* trigonal ordered GeSe0.5Te0.5 (space group P3m1, No. 156), neutral Ge monovacancy (site 4 of 6), 36-atom supercell, referenced to the pure elements: PET-MAD-S 1.6 (machine-learned potential) formation energy E_f -0.32 eV
* rock-salt CaSe (space group Fm-3m), neutral Se interstitial, 32-atom cell, Se-rich: GGA-PBEsol formation energy E_f 2.50 eV
* Zr3Ag4Ge2 (space group P31m), neutral Ge vacancy, 27-atom cell, from the pure elements: MACE-MPA-0 (machine-learned potential) formation energy E_f 2.51 eV
* 2H-SiC, neutral C monovacancy, C-rich environment, 48 atoms per supercell: MACE-MPA-0 (machine-learned potential) formation energy E_f 3.30 eV
* orthorhombic ordered WS1.5Se0.5 (space group Pmm2, No. 25), neutral S-on-Se antisite defect, 24-atom supercell, referenced to the pure elements: MACE-MPA-0+D3(BJ) (machine-learned potential) formation energy E_f -0.62 eV
* wurtzite GaN, neutral interstitial H atom, Ga-rich chemical potentials, 36 atoms per supercell, biaxial ε∥ = +2% in (0001): GGA-PBEsol formation energy E_f 2.51 eV
* monoclinic ordered BiSbS1.5Se1.5 (space group Cm, No. 8), neutral Se-on-Bi antisite defect (next to 3 S and 3 Se), 30-atom supercell, referenced to the pure elements: r²SCAN+rVV10 (remark: doubtful: it includes the strain energy of another functional's geometry) formation energy E_f 2.05 eV
* Cd7S5Se2 (space group R3m), neutral Cd interstitial, 42-atom cell, from the pure elements: LDA (remark: doubtful: it includes the strain energy of another functional's geometry) formation energy E_f 1.56 eV
* hexagonal MoAsI (space group P63mc, No. 186), neutral Mo-on-I antisite defect, 24-atom supercell, referenced to the pure elements: LDA (remark: doubtful: it includes the strain energy of another functional's geometry) formation energy E_f 4.07 eV
* monoclinic ordered Ge0.5Si2.5N4 (space group Pm, No. 6), neutral Si monovacancy (site 4 of 5), 28-atom supercell, referenced to the pure elements: AM05 (remark: doubtful: it includes the strain energy of another functional's geometry) formation energy E_f 11.75 eV
* trigonal Zn3SeTe2 (space group P3m1, No. 156), neutral Te-on-Se antisite defect, 24-atom supercell, referenced to the pure elements: PET-OMat-S (machine-learned potential) formation energy E_f 0.37 eV
* tetragonal MoCrAl (space group I4mm, No. 107), neutral Cr monovacancy, 27-atom supercell, referenced to the pure elements: GGA-PBE (remark: doubtful) formation energy E_f 1.52 eV
* rhombohedral ordered Ga0.5Al1.5O3 (space group R3, No. 146), neutral O monovacancy (site 1 of 2), 40-atom supercell, referenced to the pure elements: PBE+D3 (remark: doubtful: it includes the strain energy of another functional's geometry) formation energy E_f 5.43 eV
* B1 NaI, neutral Na monovacancy, Na-rich environment, 32 atoms per supercell: MACE-MPA-0 (machine-learned potential) formation energy E_f 2.75 eV
* In4Te2SeS (space group P3m1), neutral Te vacancy (site 1 of 2), 32-atom cell, from the pure elements: vdW-DF-cx (remark: doubtful: it includes the strain energy of another functional's geometry) formation energy E_f 1.70 eV
* monoclinic ordered Sn0.75Ge0.25O2 (space group P2/m, No. 10), neutral Ge-on-Sn antisite defect (site 1 of 2), 24-atom supercell, referenced to the pure elements: GGA-PBE formation energy E_f 0.18 eV
* delta′-Ti2N, neutral N monovacancy, N-rich environment, 30 atoms per supercell: WC (remark: doubtful: it includes the strain energy of another functional's geometry) formation energy E_f 5.28 eV
* B20 RuGe (space group P213), neutral Ge vacancy, 32-atom cell, Ge-rich: AM05 (remark: doubtful: it includes the strain energy of another functional's geometry) formation energy E_f 3.19 eV
* AlInPSb (space group Pmm2), neutral Al vacancy, 32-atom cell, from the pure elements: PET-OMat-S (machine-learned potential) formation energy E_f 2.40 eV
* trigonal GaAlNAs (space group P3m1, No. 156), neutral Al-on-Ga antisite defect, 36-atom supercell, referenced to the pure elements: PBE+D3(BJ) (remark: doubtful: it includes the strain energy of another functional's geometry) formation energy E_f -1.12 eV
* trigonal ordered Hg0.5Zn0.5Te (space group P3m1, No. 156), neutral Te-on-Hg antisite defect, 36-atom supercell, referenced to the pure elements: PBE+D4 (remark: doubtful: it includes the strain energy of another functional's geometry) formation energy E_f 1.67 eV
* hexagonal Ge3C (space group P63mc, No. 186), neutral Ge monovacancy (next to 1 C), C-rich environment, 32 atoms per supercell: GGA-PBE (remark: doubtful: it includes the strain energy of another functional's geometry) formation energy E_f 0.36 eV
* rhombohedral graphite (C) (space group R-3m), neutral C vacancy, 32-atom cell, from the pure elements: rev-vdW-DF2 formation energy E_f 7.94 eV [measured: C (graphite, P63/mmc): vacancy formation energy = 7 eV (experimental estimate)]
* tetragonal AlNbO4 (space group I-4m2, No. 119), neutral Nb-on-Al antisite defect, 30-atom supercell, referenced to the pure elements: GGA-PBEsol formation energy E_f 1.06 eV